{"compound": "gaseous SiCl3(dmae)", "system": "name: trichloro(2-dimethylaminoethoxy)silane", "method": "G0W0@ωB97X-D3(BJ)//ωB97X-D3(BJ)", "remark": "not checked against measurements", "binding energy of occupied level 28 (counted from the highest, with levels of like energy grouped) [eV]": 32.0}
{"compound": "pre-addition complex of MoO2Br2 with HCOOH en route to MoO(HCOO)(OH)Br2 in the gas phase", "system": "S = 0", "method": "ωB97X-D3(BJ)", "H-O distance (bond that the reaction breaks) [Å]": 0.99, "H-O Mayer bond order (bond that the reaction breaks)": 0.92, "Mo-O distance (bond that the reaction forms) [Å]": 2.46, "Mo-O Mayer bond order (bond that the reaction forms)": 0.23, "H-O distance (bond that the reaction forms) [Å]": 1.79, "H-O Mayer bond order (bond that the reaction forms)": 0.06}
{"compound": "Nb", "space_group": "Im-3m", "system": "Pt on Nb's site at the 1/2⟨111⟩ edge dislocation, Burgers vector 1/2⟨111⟩, line along ⟨112⟩, glide plane (110), one defect per 8.0 Å of line", "method": "r²SCAN on PBEsol geometries", "remark": "this method missed its lab check in other metals", "binding energy to the dislocation (positive if they attract) [eV]": 0.05}
{"compound": "gaseous BMe2(OCH2CF3)", "system": "name: dimethyl(2,2,2-trifluoroethoxy)borane", "method": "binary-encounter-Bethe (BEB) theory on Hartree-Fock orbitals with an ωB97M-V threshold", "remark": "this method missed its lab check", "peak total electron-impact ionization cross section [Å²]": 14.6}
{"compound": "Zr4Al3", "space_group": "P6/mmm, No. 191", "system": "randomly placed Zr atoms on Al sites, Al-site fraction 14%, overall site fraction 6.2/100", "method": "PBEsol", "typical distance from Al to the nearest Al [Å]": 2.69, "typical distance from Al to the nearest Zr [Å]": 2.88, "typical distance from Zr to the nearest Zr [Å]": 2.93}
{"compound": "interstitial metal atom, Zr, in a-SiN:H with hydrogen concentration of 20 at.%", "system": "defect charge +4, energetically preferred site of each cell, arithmetic mean over cells", "method": "r²SCAN", "remark": "this method missed its lab check; the glass is a bond-switching model", "distance from Zr to its nearest atom [Å]": 2.06}
{"compound": "amorphous InGaZnO4 surface model (OH coverage = 6.9 nm⁻²)", "system": "band of the bend of OH bonded to two Zn (the lower in wavenumber of 2 such; one mode per cell) at the reacting site before the step O-H* + O-SiH2(NHtBu)* → (O)2SiH2* + tBuNH2 (earlier: SiH2(NHtBu)2 binds at O-H and loses NHtBu as tBuNH2), in-plane cell area of 1.2 nm²", "method": "PBEsol", "remark": "such values missed their lab check in r2SCAN+rVV10; one small patch, and a learned potential made the glass; less sure, as it couples to atoms that were held", "harmonic wavenumber [cm-1]": 747}
{"compound": "bare rutile GeO2(110)", "system": "ordered monolayer of the sulfonic acid C10H5F17O3S (R-SO3H → RSO3* + H*, R = 1H,1H,2H,2H-perfluorodecyl, H* on a surface anion), 3.74 molecules per nm², 2 per cell", "method": "r²SCAN+rVV10 on rev-vdW-DF2 geometries", "remark": "not checked against measurements; sensitive to the slab's thickness", "reaction energy per molecule (from the uncoated surface and the gas, negative if favourable) [eV]": -3.09}
{"compound": "diamond-cubic Ge", "space_group": "Fd-3m", "system": "B on Ge's site next to interstitial Li, at the measured lattice, charge 0, atom: B with 4 Ge at 2.15 to 2.19 Å and 1 Li at 2.29 Å, part of the defect", "method": "r²SCAN ΔSCF", "remark": "such values missed their lab check, which had only other elements; one k-point can split like atoms by about 0.3 eV", "core-level B 1s binding-energy shift (relative to B on Ge's site at charge -1) [eV]": 0.42, "initial-state part of the B 1s shift (relative to B on Ge's site at charge -1) [eV]": 0.44, "final-state (screening) part of the B 1s shift (relative to B on Ge's site at charge -1) [eV]": -0.02}
{"compound": "a single Ru adatom at a close-packed step of Ag(100)", "method": "transition-state theory on PBEsol with r²SCAN+rVV10's prefactor", "remark": "the same calculation in r2SCAN+rVV10 missed its lab check on barriers; the adatom is metastable, as it's lower once it enters or rearranges the surface", "rate per path of hopping on the terrace (25 °C) [s⁻¹]": 6e-05, "rate per path of hopping on the terrace (100 °C) [s⁻¹]": 0.14, "rate per path of hopping on the terrace (250 °C) [s⁻¹]": 1000, "rate per path of hopping on the terrace (400 °C) [s⁻¹]": 140000}
{"compound": "gaseous NbCl5(NHMe2)", "system": "name: pentachloro(dimethylamine)niobium", "method": "ωB97M-V//ωB97X-D3(BJ)", "remark": "not checked against measurements", "vertical ionization energy [eV]": 10.61, "adiabatic ionization energy (the cation is in loosely held pieces) [eV]": 8.86, "vertical electron affinity [eV]": 2.73, "adiabatic electron affinity [eV]": 3.14, "anion vertical detachment energy [eV]": 3.36}
{"compound": "tungsten", "space_group": "Pm-3n, No. 223", "system": "vacancy-assisted potassium migration, replacing tungsten, with a tungsten-site vacancy as its partner", "method": "RPBE on r²SCAN geometries", "remark": "not checked against measurements", "migration barrier (along [010]) [eV]": 4.65, "upper bound on the migration barrier (in all three dimensions) [eV]": 5.14, "top of the highest hop in which the guest moves (above the lowest guest-vacancy pair) [eV]": 4.65, "solute-vacancy binding energy (positive if they attract) [eV]": 3.10}
{"compound": "hafnium carbide", "space_group": "Fm-3m, No. 225", "system": "vacancy-assisted iron migration, replacing hafnium, with a hafnium-site vacancy as its partner", "method": "r²SCAN", "remark": "this method missed its lab check; a lower path may be missing", "activation energy of diffusion at a fixed vacancy concentration [eV]": 3.27}
{"compound": "hydroxylated Al2O3(0001) of the α phase, with 15.3 bridging OH groups per nm²", "system": "reaction O-H* + SiBr4 → O-SiBr3* + HBr (first ligand exchange), in-plane supercell area of 1.37 nm²", "method": "transition-state theory on r²SCAN+rVV10", "remark": "this method missed its lab check on barriers", "log10 of the rate constant of crossing the barrier in s⁻¹ (from the adsorbed state, 300 °C)": 3.9, "log10 of the rate constant of crossing the barrier in s⁻¹ (from the adsorbed state, 400 °C)": 5.2}
{"compound": "monoclinic zirconia", "system": "Nb_Zr–H_i center, charge +1, spin 1/2, about C1 symmetry, nucleus: O with 1 Nb at 2.08 Å and 3 Zr at 2.17 to 2.27 Å, 2.08 Å from the atom with the most spin", "method": "r²SCAN on HSE06 geometries", "remark": "in a test radical the isotropic part was over 25% off the all-electron value", "isotropic ¹⁷O hyperfine coupling a [MHz]": -4.87, "axial ¹⁷O hyperfine coupling b (A∥ = a + 2b) [MHz]": -6.57}
{"compound": "HBr/Si(111)-(2×2) (adatoms plus rest atoms) at 7.8 HBr nm⁻², from the clean surface", "system": "surface area of 1.53 nm² per cell", "method": "r²SCAN+rVV10", "remark": "a rebuilt layer, which a real surface needn't reach; this method missed its lab check on level shifts", "shift of the vacuum level from the unmodified surface (against the potential deep in the slab) [eV]": 0.54}
{"compound": "gas-phase dissociative electron attachment e⁻ + Fe(CO)4(NMe3) → Fe(CO)4⁻ + NMe3", "method": "PBE0-D3(BJ)//ωB97X-D3(BJ)", "remark": "not checked against measurements; the double hybrid and the other functionals disagree", "thermochemical threshold energy at 0 K [eV]": -1.18}
{"compound": "amorphous In-Ga-Zn-O (In:Ga:Zn = 2:1:3)", "system": "Zn atom (bonded to 3 O; 3.43 Å from the defect) at an O vacancy holding one H (charge +1; as H on metal; the missing O was bonded to 1 Ga and 2 Zn; nearest metals Ga at 1.8 Å, Zn at 1.9 Å, Zn at 2.1 Å, Zn at 2.9 Å and Ga at 3.3 Å)", "method": "LAK on r²SCAN geometries", "remark": "such values missed their lab check; a learned potential made the glass", "quadrupole coupling C_Q of ⁶⁷Zn [MHz]": 52.2}
{"compound": "reaction AlH3(N(CH3)3)* → AlH3* + N(CH3)3* on Al/Ir-terminated IrAl(110) precovered with 6.8 Cl per nm²", "system": "in-plane cell area 1.02 nm²", "method": "optB88-vdW//rev-vdW-DF2", "remark": "the same calculation in rev-vdW-DF2 missed its lab check on clean surfaces' barriers; it may split as it lands", "activation barrier from the adsorbed reactant [eV]": 0.89}
{"compound": "the reaction Ru(Me-amd)2(CO)2* → Ru(Me-amd)2(CO)* + CO* on Ru(0001) precovered with 13.2 Al per nm²", "system": "1.59 nm² cell, Me-amd: N,N'-dimethylacetamidinate", "method": "rev-vdW-DF2", "remark": "the surface itself rearranges; the search may have missed a lower arrangement of the layer", "Ru-C distance in the transition state (breaking bond) [Å]": 2.82, "magnitude of the transition state's imaginary frequency (rigid slab) [cm-1]": 41, "net Bader charge on the adsorbate in the transition state [e]": -4.46, "zero-point correction to the forward barrier [eV]": -0.04}
{"compound": "adsorbate-free Ni(111) surface", "system": "ordered monolayer of the carboxylic acid C13H23F3O2 (R-COOH → RCOO* + ½ H2, R = 12,12,12-trifluorododecyl), coverage 3.85 molecules nm⁻², 1 per surface cell", "method": "BEEF-vdW on rev-vdW-DF2 geometries", "remark": "not checked against measurements", "reaction energy per molecule (from the uncoated surface and the gas, negative if favourable) [eV]": -1.29, "work function of the uncoated surface [eV]": 5.28}
{"compound": "reaction Ir(acac)(CO)2* → Ir(CH3C(O)CC(CH3)O)(CO)2* + H* on Ir(211) precovered with 5.5 H per nm²", "system": "1.82 nm² cell, acac: acetylacetonate", "method": "rev-vdW-DF2", "remark": "this method missed its lab check on clean surfaces' barriers; the barrier may be far too high, as the path may not begin at the reactant's lowest pose", "energy of the transition state relative to the gas-phase reactant [eV]": -2.16, "energy of the transition state less that on the clean surface, both relative to the gas [eV]": 1.16}
{"compound": "wurtzite GaN", "space_group": "P63mc", "system": "B on Ga's site next to interstitial N, charge 0, Cs symmetry", "method": "HSE06 at r²SCAN's lattice", "bond length N-N (at the defect) [Å]": 1.351, "bond length B-N (the shortest at the defect) [Å]": 1.500}
{"compound": "amorphous In-Ga-Zn oxide (In:Ga:Zn = 1:3:6)", "system": "O atom (bonded to 1 Ga and 3 Zn at 1.88 to 2.10 Å) (the higher in coupling of 2 such), defect-free, quenched sample 8", "method": "HSE06 on r²SCAN geometries", "remark": "such values missed their lab check; a learned potential made the glass", "quadrupole coupling C_Q of ¹⁷O [MHz]": 2.46}